Simulation summary

Q: What does hybrid DFT (HSE06) give for a C vacancy with added H near the interface of nitrided SiO2 on the polar faces of 4H-SiC (Si-face 4H-SiC(0001)/nitrided SiO₂ interface 1, 3.8 Å on the 4H-SiC side) (remark: one site in one model; this method missed its lab check)?
A: The one third of the trace of the 29Si hyperfine tensor A, atom with the most spin, charge state +2 is -115.6 MHz.

Q: What does hybrid DFT (HSE06) give for an O vacancy near the interface of SiO2 on Si3N4 (model 2) (0.6 Å deep in the a-SiO₂ layer measured from interface 1, bonded to 2 Si) (remark: one site in one model; this method missed its lab check)?
A: The one third of the trace of the 29Si hyperfine tensor A, atom with the most spin, charge state -1 is -833.3 MHz.

Task: estimate the hybrid DFT (HSE06) result for an N vacancy near the interface of amorphous Al2O3 on amorphous Si3N4 (5.2 Å into the amorphous Si3N4 from interface 2, at a site bonded to 3 Si) (remark: one site in one model; this method missed its lab check).
Answer: one third of the trace of the 29Si hyperfine tensor A, atom with the most spin, charge state 0 -662.1 MHz

Q: What does hybrid DFT (HSE06) give for an O vacancy near the interface of Al₂O₃/SiO₂ on Si(001) (bottom Si(001)/a-SiO₂ interface #4, 1.4 Å into the a-SiO₂, site bonded to 2 Si) (remark: one site in one model; this method missed its lab check)?
A: The one third of the trace of the 29Si hyperfine tensor A, atom with the most spin, charge state +1 is -1133.0 MHz.